DFT results

Cl6CuLuRb2 (space group #225) by r2SCAN+SOC -> VB spin splitting 0.00 meV, α (VB spin splitting) 0.00 eV Å, energy separation of the spin-split conduction bands 0.00 meV, k-linear conduction-band spin-splitting coefficient 0.00 eV Å
Ge7Si25 (space group P1) by r2SCAN+SOC -> VB spin splitting 0.00 meV, energy separation of the spin-split conduction bands 1 meV
C15H16N2O5S (space group #2) by r2SCAN+SOC -> VB spin splitting 0.00 meV, α (VB spin splitting) 0.00 eV Å, energy separation of the spin-split conduction bands 0.00 meV, k-linear conduction-band spin-splitting coefficient 0.00 eV Å
InNbNi (space group #216) by r2SCAN+SOC -> VB spin splitting 0.00 meV, energy separation of the spin-split conduction bands 0.00 meV, k-linear conduction-band spin-splitting coefficient 0.23 eV Å
SnS2 (space group R-3m) by r2SCAN+SOC -> VB spin splitting 0.00 meV, α (VB spin splitting) 0.00 eV Å, energy separation of the spin-split conduction bands 0.00 meV, k-linear conduction-band spin-splitting coefficient 0.00 eV Å
H4HgO6Te (space group #33) by r2SCAN+SOC -> VB spin splitting 7 meV, energy separation of the spin-split conduction bands 0.00 meV
Zn3(AsO4)2·8H2O (space group #12) by r2SCAN+SOC -> VB spin splitting 0.00 meV, α (VB spin splitting) 0.00 eV Å, energy separation of the spin-split conduction bands 0.00 meV, k-linear conduction-band spin-splitting coefficient 0.00 eV Å
Li2NbS3 (space group #2) by r2SCAN+SOC -> VB spin splitting 0.00 meV, α (VB spin splitting) 0.00 eV Å, energy separation of the spin-split conduction bands 0.00 meV, k-linear conduction-band spin-splitting coefficient 0.00 eV Å
F7HRb2Ti (space group #11) by r2SCAN+SOC -> VB spin splitting 0.00 meV, α (VB spin splitting) 0.00 eV Å, energy separation of the spin-split conduction bands 0.00 meV, k-linear conduction-band spin-splitting coefficient 0.00 eV Å
Ca2AuN (space group R3m) by r2SCAN+SOC -> VB spin splitting 12 meV, energy separation of the spin-split conduction bands 60 meV, k-linear conduction-band spin-splitting coefficient 0.51 eV Å
Al2Mg2SSe4 (space group #164) by r2SCAN+SOC -> VB spin splitting 0.00 meV, α (VB spin splitting) 0.00 eV Å, energy separation of the spin-split conduction bands 0.00 meV, k-linear conduction-band spin-splitting coefficient 0.00 eV Å
CeCl2S2 (space group #12) by r2SCAN+SOC -> VB spin splitting 0.00 meV, α (VB spin splitting) 0.00 eV Å, energy separation of the spin-split conduction bands 0.00 meV, k-linear conduction-band spin-splitting coefficient 0.00 eV Å
Li2MgSnCl6 (space group R3) by r2SCAN+SOC -> VB spin splitting 3 meV, energy separation of the spin-split conduction bands 5 meV, k-linear conduction-band spin-splitting coefficient 0.17 eV Å
MgO4Se (space group #63) by r2SCAN+SOC -> VB spin splitting 0.00 meV, α (VB spin splitting) 0.00 eV Å, energy separation of the spin-split conduction bands 0.00 meV, k-linear conduction-band spin-splitting coefficient 0.00 eV Å
Bi2Fr3LaO6 (space group #164) by r2SCAN+SOC -> VB spin splitting 0.00 meV, α (VB spin splitting) 0.00 eV Å, energy separation of the spin-split conduction bands 0.00 meV, k-linear conduction-band spin-splitting coefficient 0.00 eV Å
AgGeS3Sc (space group #62) by r2SCAN+SOC -> VB spin splitting 0.00 meV, α (VB spin splitting) 0.00 eV Å, energy separation of the spin-split conduction bands 0.00 meV, k-linear conduction-band spin-splitting coefficient 0.00 eV Å
Ba2Cd2Sb3 (space group #12) by r2SCAN+SOC -> VB spin splitting 0.00 meV, α (VB spin splitting) 0.00 eV Å, energy separation of the spin-split conduction bands 0.00 meV, k-linear conduction-band spin-splitting coefficient 0.00 eV Å
CH4N2S (space group #26) by r2SCAN+SOC -> VB spin splitting 0.00 meV, energy separation of the spin-split conduction bands 0.00 meV
C13H15FO2 (space group #2) by r2SCAN+SOC -> VB spin splitting 0.00 meV, α (VB spin splitting) 0.00 eV Å, energy separation of the spin-split conduction bands 0.00 meV, k-linear conduction-band spin-splitting coefficient 0.00 eV Å
AlCdInSe3Te (space group #1) by r2SCAN+SOC -> VB spin splitting 0.00 meV, α (VB spin splitting) 0.13 eV Å, energy separation of the spin-split conduction bands 0.00 meV, k-linear conduction-band spin-splitting coefficient 0.23 eV Å
BaAl2Se4 (space group I422) by r2SCAN+SOC -> VB spin splitting 4 meV, α (VB spin splitting) 0.11 eV Å, energy separation of the spin-split conduction bands 0.00 meV
Ca3N2 (space group #12) by r2SCAN+SOC -> VB spin splitting 0.00 meV, α (VB spin splitting) 0.00 eV Å, energy separation of the spin-split conduction bands 0.00 meV, k-linear conduction-band spin-splitting coefficient 0.00 eV Å
Cl4KNa2Tl (space group #10) by r2SCAN+SOC -> VB spin splitting 0.00 meV, α (VB spin splitting) 0.00 eV Å, energy separation of the spin-split conduction bands 0.00 meV, k-linear conduction-band spin-splitting coefficient 0.00 eV Å
AgGaO2 (space group #160) by r2SCAN+SOC -> VB spin splitting 44 meV, α (VB spin splitting) 0.23 eV Å, energy separation of the spin-split conduction bands 0.00 meV, k-linear conduction-band spin-splitting coefficient 0.09 eV Å